Calculated properties

a shorted capacitor of wurtzite Al0.67Sc0.33N (0001) between Mo(110) electrodes, 8 cation planes thick, ordered alloy with zigzag chains of the rarer cation, bcc Mo strained to fit the film, abrupt single-domain model, with Sc in place of all the outermost cations at its top interface, at the top electrode
functional: LDA on r²SCAN+rVV10 geometries
remark: the same calculation in r2SCAN+rVV10 missed its lab check; carriers spilled into the film in r2SCAN+rVV10, so barriers and fields reflect a pinned band edge, not the interface; includes any change in the interface's bonding
change in the electron barrier on polarization switching (pointing away from the electrode minus toward it): -2.31 eV

interstitial H near the interface of SiO2 on relaxed Si0.75Ge0.25(001), depth of 5.8 Å in amorphous SiO2 from interface 2, 1 O neighbor(s) in charge state +1, 1 Si neighbor(s) in charge state -1
functional: HSE06
remark: one site in one model
net spin moment (charge state 0): 1 μB
intrinsic atomic orbital (IAO) charge of the H atom (charge state 0): 0.00 e
largest Hirshfeld spin of one atom, on H (charge state 0): 0.80 μB

gaseous GeMe2(SiH3), name: dimethyl(silyl)germanium
functional: G0W0@ωB97X-D3(BJ)//ωB97X-D3(BJ)
remark: not checked against measurements
binding energy of occupied level 1 (counted from the highest, with levels of like energy grouped): 7.5 eV
binding energy of occupied level 2 (counted from the highest, with levels of like energy grouped): 9.9 eV
binding energy of occupied level 3 (counted from the highest, with levels of like energy grouped): 10.2 eV
binding energy of occupied level 4 (counted from the highest, with levels of like energy grouped): 10.8 eV
binding energy of occupied level 5 (counted from the highest, with levels of like energy grouped): 12.5 eV
binding energy of occupied level 6 (counted from the highest, with levels of like energy grouped): 14.0 eV

dissociation of adsorbed HCOOH to adsorbed HCO and OH on the Ru(10-15) surface with C2H5 preadsorbed at a coverage of 5.9 nm⁻², A = 1.35 nm²
functional: RPBE//rev-vdW-DF2
remark: the layer rearranges into a higher form than its reference, and a lower one may exist; the layer has a lower arrangement that the search missed; the barrier may be too high, as the path starts above the reactants' lowest state; the search may have missed a lower arrangement of the layer; the reactant is unbound in this method, so this means little
activation barrier from the adsorbed reactant: 0.90 eV

reaction Cu(acac)2* → Cu(acac)* + acac* on Al/Cu-terminated θ-CuAl2(101), acac: acetylacetonate
functional: harmonic transition-state theory on rev-vdW-DF2
remark: this method missed its lab check on barriers; it probably has a faster way to split; no saddle was found on the path; further bonds break past the saddle
log10 of the forward rate constant in s⁻¹ (200 °C): 13.0
log10 of the forward rate constant in s⁻¹ (300 °C): 13.1
log10 of the forward rate constant in s⁻¹ (400 °C): 13.1
log10 of the backward rate constant in s⁻¹ (300 °C, per site at unit coverages): 9.3
log10 of the reaction probability per collision from the gas (300 °C): 0.0

osmium monosilicide (#221), free-standing (110) slab, 2.29 nm thick,, 11 atomic layers thick, [001] transport direction, T = 300 K
functional: RPBE on rescaled r²SCAN geometries
remark: not checked against measurements
ballistic conductance per width (Fermi level shifted by -0.2 eV): 20.3 G₀/nm
ballistic conductance per width (Fermi level shifted by -0.1 eV): 18.7 G₀/nm
ballistic conductance per width (Fermi level shifted by +0.1 eV): 16.4 G₀/nm
ballistic conductance per width (Fermi level shifted by +0.2 eV): 16.7 G₀/nm

the second intermediate in the aqueous cleavage of the Si-N bond of SiF3-NHSi(CH3)3 (a cluster model of SiCN) by HF2⁻, 3 further explicit waters, etchant at 1 mol/L, associative path; at this point: adduct
functional: ωB97M-V/SMD//B3LYP-D4
Si-N Wiberg bond order (bond to the leaving group): 0.59
intrinsic atomic orbital charge on the central Si: 2.04 e
intrinsic atomic orbital charge on the leaving N: -0.98 e

amorphous indium gallium zinc oxide with an atomic ratio of In:Ga:Zn = 1:4:1, In atom (bonded to 5 O; to 6 O without the defect; 2.38 Å from the defect) at an O vacancy holding two H (charge +2; as one H on metal and a hydroxyl; the missing O was bonded to 1 In, 1 Ga and 2 Zn; nearest metals Zn at 1.9 Å, Zn at 2.0 Å, Ga at 2.2 Å, In at 2.4 Å and Ga at 3.5 Å)
functional: LAK on r²SCAN geometries
remark: such values missed their lab check, which had only other elements; a learned potential made the glass; the structure isn't a minimum in HSE06
quadrupole coupling C_Q of ¹¹⁵In: 269 MHz

the reaction CH3CH(CH3)OH* → CH3CH(CH2)OH* + H* on Mo(110) precovered with 1.7 C6H6 per nm², 1.75 nm² cell
functional: harmonic transition-state theory on optB88-vdW//rev-vdW-DF2
remark: the same calculation in rev-vdW-DF2 missed its lab check on clean surfaces' barriers; may be too fast, as any rise to the separated fragments isn't counted
log10 of the forward rate constant in s⁻¹ (200 °C): 3.3
log10 of the forward rate constant in s⁻¹ (300 °C): 4.8
log10 of the forward rate constant in s⁻¹ (400 °C): 6.0

the gas-phase oxidative addition Mo(EtCp)2 + CH4 → MoH(EtCp)2(CH3)
functional: ωB97X-D3(BJ)
activation entropy at 298 K and 1 bar (from separated reactants, singlet path): -169.8 J/(mol K)
zero-point contribution to the activation enthalpy (from separated reactants, singlet path): 4.8 kJ/mol

Sn on Zn's site near the interface of amorphous Al2O3 on amorphous InGaZn4O7, 7.0 Å into the amorphous InGaZn4O7 from interface 2, at a site bonded to 4 O
functional: r²SCAN
remark: one site in one model; shallow levels aren't counted
stable charge across the gap of amorphous InGaZn4O7: 2 e

sublimation Mg2(C9H20NSi)4(s) → Mg2(C9H20NSi)4(g) (C9H20NSi has SMILES C[Si](C)(C)[N-]C1CCCCC1), molecular solid, P-1, 1 f.u. per primitive cell
functional: rev-vdW-DF2
remark: this method missed its lab check on differences between like compounds; this functional's sublimation energies depend on the pseudopotentials
static sublimation energy (no vibrations): 210.9 kJ/mol
sublimation enthalpy at 298 K: 210.3 kJ/mol
energy to separate the crystal into unrelaxed molecules: 221.7 kJ/mol
energy change of a free molecule on relaxing from its shape in the crystal: -10.8 kJ/mol

rutile tin(IV) oxide, Fe_i center, charge state +2, 4 unpaired electrons, free-carrier scattering neglected, defect concentration 1 × 10²⁰ cm⁻³
functional: r²SCAN + T-matrix and Boltzmann transport
remark: this method missed its lab check on dopants that give free carriers; the defect's scattering is probably a little low; leaves out scattering by the defect's spin or reorientation
lattice thermal conductivity at 300 K (perpendicular to c): 25.9 W/(m K)
lattice thermal conductivity at 300 K (along c): 41.1 W/(m K)

beta-trisilicon tetranitride, Ag_i center, charge 0, spin 1/2, about C3h symmetry, nucleus: N with 3 Si at 1.73 to 1.74 Å, 5.23 Å from the atom with the most spin, mean of 3 alike
functional: HSE06
principal ¹⁴N hyperfine value (smallest in size): 1.08 MHz
principal ¹⁴N hyperfine value (middle in size): 1.11 MHz
principal ¹⁴N hyperfine value (largest in size): 1.33 MHz
core-polarization part of the isotropic ¹⁴N hyperfine coupling: -0.01 MHz

amorphous In-Zn oxide (In:Zn = 2:1), O atom (bonded to 2 In and 1 Zn; 3.33 Å from the defect) at an O vacancy (charge +2; the missing O was bonded to 2 In and 2 Zn; nearest metals Zn at 2.0 Å, In at 2.2 Å, Zn at 2.3 Å, In at 2.4 Å and In at 3.6 Å)
functional: r²SCAN
remark: such values missed their lab check; a learned potential made the glass; includes a lasting rearrangement of the glass
quadrupole coupling C_Q of ¹⁷O: 4.50 MHz
field-gradient asymmetry η: 0.36

amorphous Ga-Zn oxide (Ga:Zn = 1:1), Zn atom (bonded to 4 O and 1 H; to 4 O without the defect; 2.11 Å from the defect) at interstitial H (charge -1; as H on metal; nearest metals Ga at 1.5 Å, Zn at 2.1 Å, Ga at 2.7 Å, Zn at 2.9 Å and Ga at 3.1 Å)
functional: HSE06 on r²SCAN geometries
remark: such values missed their lab check; a learned potential made the glass; usually not the lowest form at this charge
quadrupole coupling C_Q of ⁶⁷Zn: -23.6 MHz

Ge-Si bond oxidation in an aqueous medium with H2O2 as the oxidizing agent (SiGe represented by a Ge(SiH3)(OH)2-SiH3 cluster), multi-step oxidation in 1 M etchant, no added explicit water molecules
functional: LC-ωPBE-D3(BJ)/SMD//B3LYP-D4
remark: this method missed its lab check
Gibbs energy of the third intermediate relative to the separated reactants (with the bond broken and nothing in its place, 25 °C): 67.4 kJ/mol
Gibbs energy of the fourth transition state relative to the separated reactants (Ge-O forms, O-O breaks and H transfer, 25 °C): 129.6 kJ/mol
Gibbs energy of the product complex relative to the separated reactants (25 °C): -440.4 kJ/mol

atomic Cl adsorbed on Ru/Si-terminated CsCl-type RuSi(110) precovered with 3.1 Cl per nm², A = 0.97 nm²
functional: RPBE//rev-vdW-DF2
remark: the same calculation in rev-vdW-DF2 missed its lab check on clean surfaces
adsorption energy (negative if bound): -2.67 eV
change in adsorption energy from the clean surface (positive if weaker): -0.15 eV

2D SiSe (monolayer, SnS prototype), after relaxation of an initially polar structure
functional: PBEsol with spin-orbit coupling
remark: not checked against measurements; another form is lower than the polar one
valence band maximum relative to the vacuum above (at 0.75 of the way from Γ to X): -3.892 eV
conduction band minimum relative to the vacuum above (at 0.80 of the way from Γ to Y): -3.560 eV

β-gallium sesquioxide, Ta_Ga center, 6-coordinate Ga site, mean Ga–O bond length 2.00 Å, spin-only moments 0 μB (charge +2) and 1 μB (charge +1)
functional: DD-r²SCAN
remark: the host also self-traps holes; such values missed their lab check
vertical emission energy if radiative (hole capture at charge +1): 3.31 eV

clean monoclinic ZrO2(-111) slab, Br atom (in Br3Si; bonded to Si; one of 2 alike) of reacted SiBr4 (split into Br3Si (on O and Zr) and Br (on Zr)), adsorbed at an areal density of 0.75/nm²
functional: PBEsol ΔSCF on r²SCAN+rVV10 geometries
remark: its lab check passed, but had no case like this; other products may be lower
core-level Br 3d5/2 binding energy (from the vacuum level of the adsorbate-free surface, calibrated to one measured line): 75.72 eV

Si(100)-(2×1), with one H on each dimer atom, etch step (*Si)2(*SiH)SiH + H2O2(g) → (*Si)(*SiH)SiH(OH) + *Si(OH) (H2O2 breaking the Si-Si back bond; biaxially strained by +2%), 1.23 nm² cell
functional: HSE06-D3(BJ)//r²SCAN+rVV10
remark: its k-points omit Γ, so the gap may be too wide
calculated gap of the thin slab with its surface states (before the step): 2.08 eV
highest occupied level of the slab (before the step, relative to vacuum): -5.67 eV
lowest unoccupied level of the slab (before the step, relative to vacuum): -3.59 eV
calculated gap of the thin slab with its surface states (after the step, with any gaseous product gone): 2.24 eV
highest occupied level of the slab (after the step, with any gaseous product gone, relative to vacuum): -5.47 eV
lowest unoccupied level of the slab (after the step, with any gaseous product gone, relative to vacuum): -3.23 eV

the reaction O2* → 2 O* on Rh(211) precovered with 1.7 (EtCp) per nm², 1.78 nm² cell
functional: harmonic transition-state theory on rev-vdW-DF2
remark: this method missed its lab check on clean surfaces' barriers
log10 of the backward rate constant in s⁻¹ (300 °C, per site at unit coverages): -11.3

bixbyite diindium trioxide, Zn_In-Si_In, charge +1, spin 1/2, on the In site with 6 O at a mean 2.19 Å and the In site with 6 O at a mean 2.19 Å, about C1 symmetry, nucleus: In with 6 O at 2.14 to 2.41 Å, 2.19 Å from the atom with the most spin
functional: DD-PBE0 on HSE06 geometries
remark: a lower, rearranged state exists
quadrupole coupling eQVzz/h of ¹¹⁵In: 207 MHz
net spin on the atom (in its Voronoi cell): -0.002 electrons